Simulation summary

With HSE06, we obtain for the (V(Si) + S(C)) complex in 4H-silicon carbide (on the hexagonal site of C and the quasi-cubic site of Si, net spin 2 μB at charge 0 and 1 μB at charge -1) (remark: the spin is unsure) a transition level above valence band (0/-1) of 1.83 eV and a transition level below conduction band (0/-1) of 1.31 eV.

Calculations on one NH3 molecule in a-Si:H with 10 at.% H (H₁₂Si₁₀₈ model) (at one cell's bottleneck, in a ring of 16 Si atoms, centred 0.81 Å from the nearest atom of the undisturbed glass, closest contact H to H 1.64 Å) with transition-state theory on r2SCAN+rVV10 (remark: not checked against measurements; a learned potential made the glass; may hold only below about 10^-5 Pa; for the intact gas, which may also react with the glass; uncertain by an order of magnitude or more; a real film may be far more permeable) yield a log10 of the permeability in mol/(m s Pa) (that cell's, dilute gas, 25 °C) of -35.4.

Calculations on MoF5 adsorbed on Mo(110) precovered with 14.3 Al per nm² (1.12 nm² cell) with RPBE//rev-vdW-DF2 (remark: the same calculation in rev-vdW-DF2 missed its lab check on clean surfaces; an adsorbed state may be short-lived; it may split as it lands) yield an adsorption energy (negative if bound) of -2.11 eV and a change in adsorption energy from the clean surface (positive if weaker) of 0.51 eV.

With r2SCAN with semicore states, we obtain for an O atom (bonded to 3 In and 1 Zn at 2.00 to 2.25 Å) in amorphous In-Zn oxide (In:Zn = 1:1) (defect-free, quenched sample 5) (remark: such values missed their lab check; a learned potential made the glass) a quadrupole coupling C_Q of ¹⁷O of -2.68 MHz.

With r2SCAN, we obtain for S migration by the interstitial mechanism in wurtzite ZnO (P63mc) (path: the lowest for long-range travel within one plane, charge +2) (remark: a rival form or path lies close; not checked against measurements) a migration volume (positive if pressure raises the barrier) of -5.5 Å³, a slope of the migration barrier with tensile biaxial strain in the (001) plane of 75 meV/%, a slope of the migration barrier with tensile strain under uniaxial stress along [100] (minimum over orientations) of -3 meV/% and a slope of the migration barrier with tensile strain under uniaxial stress along [100] (maximum over orientations) of 50 meV/%.

Calculations on the bimolecular oxidative-addition reaction between PtCl₂(CO)(g) and Cl₂(g) producing PtCl₄(CO)(g) with PW6B95-D3(BJ)//ωB97X-D3(BJ) (remark: the same calculation in ωB97M-V missed its lab check on transition metals' reaction enthalpies) yield a reaction enthalpy at 298 K of -43.0 kJ/mol.

With RPBE//rev-vdW-DF2, we obtain for the reaction NH2NH* → NH2* + NH* on Pt(111) (remark: not checked against measurements) a reaction energy (each species adsorbed separately) of -0.72 eV.

Calculations on the reaction N-H* + SnMe4 → N-SnMe3* + CH4 (first ligand exchange) on β-Si3N4(0001) with 6.0 NH2 and 6.0 NH per nm² (1.50 nm² cell) with transition-state theory on r2SCAN+rVV10 (remark: this method missed its lab check on barriers) yield a log10 of the rate constant of crossing the barrier in s⁻¹ (from the adsorbed state, 100 °C) of -11.9, a log10 of the rate constant of crossing the barrier in s⁻¹ (from the adsorbed state, 200 °C) of -7.0, a log10 of the rate constant of crossing the barrier in s⁻¹ (from the adsorbed state, 300 °C) of -3.8 and a log10 of the rate constant of crossing the barrier in s⁻¹ (from the adsorbed state, 400 °C) of -1.6.

Calculations on the reaction Al(CH3)2* + H* → AlCH3* + CH4(g) (elimination from an adsorbed fragment; the group's CH3 leaves with the other site's H) at two bonded surface atoms (In-H and N-Al(CH3)2) on otherwise clean InN(10-10) (1.61 nm² cell) with HSE06-D3(BJ)//r2SCAN+rVV10 (remark: not checked against measurements; its electronic state is in doubt; the surface rearranged as it relaxed) yield a desorption energy of the gaseous product of 0.27 eV.

With DD-PBE0 on HSE06 geometries, we obtain for the (Ti(Zr) + Hf(Zr)) complex in m-zirconium dioxide (charge -1, spin 1/2, about C1 symmetry, nucleus: O with 1 Hf at 2.12 Å, 1 Ti at 2.18 Å and 2 Zr at 2.23 Å, 2.18 Å from the atom with the most spin) an isotropic ¹⁷O hyperfine coupling a of 1.52 MHz, an axial ¹⁷O hyperfine coupling b (A∥ = a + 2b) of -2.12 MHz, a quadrupole coupling eQVzz/h of ¹⁷O of 0.72 MHz and a net spin on the atom (in its Voronoi cell) of 0.015 electrons.

With HSE06-D3(BJ)//r2SCAN+rVV10, we obtain for the reaction O-GaEt2* + N2O → O-GaEt(OEt)* + N2 (oxidant's insertion; following O-H* + GaEt3 → O-GaEt2* + C2H6; the grafted Ga is bonded to one O and one OH of the surface) on α-cristobalite SiO2(101) with 4.9 single silanols per nm² (1.63 nm² cell) (remark: not checked against measurements) an adsorption energy before reaction (negative if bound) of -0.25 eV, a reaction energy (from the separated reactants to the separated products) of -3.24 eV, a reaction energy (from the separated reactants to the adsorbed products, before desorption) of -3.38 eV and a desorption energy of the gaseous product of 0.14 eV.

With r2SCAN, we obtain for one Rh interstitial in carbon-doped oxide (SiCOH) with one in four bridges being CH₂ (charge +2, mean over cells' lowest sites) (remark: this method missed its lab check; the glass is a bond-switching model) a distance from Rh to its nearest atom of 1.99 Å.